Computed values

CaIn<sub>2</sub>La (Fm-3m) was studied in r2SCAN, where its mean atoms-in-molecules (AIM) charge on Ca equals 1.32 e, its mean atoms-in-molecules (AIM) charge on La equals 1.22 e and its mean atoms-in-molecules (AIM) charge on In equals -1.27 e.
Within r2SCAN, NbO<sub>25</sub>Ta<sub>9</sub> (I-4) is found to have a mean atoms-in-molecules (AIM) charge on Ta of 3.06 e, a mean atoms-in-molecules (AIM) charge on Nb of 2.78 e and a mean atoms-in-molecules (AIM) charge on O of -1.21 e.
Within r2SCAN+rVV10, CsGaI<sub>3</sub>Li (P2<sub>1</sub>/m) is found to have a mean atoms-in-molecules (AIM) charge on Cs of 0.82 e, a mean atoms-in-molecules (AIM) charge on Li of 0.89 e, a mean atoms-in-molecules (AIM) charge on Ga of 0.55 e and a mean atoms-in-molecules (AIM) charge on I of -0.75 e.
Within r2SCAN, Ba<sub>3</sub>In<sub>4</sub>Y (P4/mmm) is found to have a mean atoms-in-molecules (AIM) charge on Ba of 1.11 e, a mean atoms-in-molecules (AIM) charge on Y of 1.48 e and a mean atoms-in-molecules (AIM) charge on In of -1.20 e.